Calculated properties

Within r2SCAN+rVV10, a surface Mo atom (bonded to 10 Mo, and to N of the adsorbate; 0.1 Å above the adsorbate-free surface's top heavy atom) beside intact adsorbed NEt3 on bare Mo(110) surface (coverage 0.89 per nm²) is found to have a shortest Mo–Mo bond of 2.72 angstrom, an upper end of the Mo–Mo bond-length range of 3.19 angstrom and a Mo–N bond length to the adsorbate of 2.50 angstrom.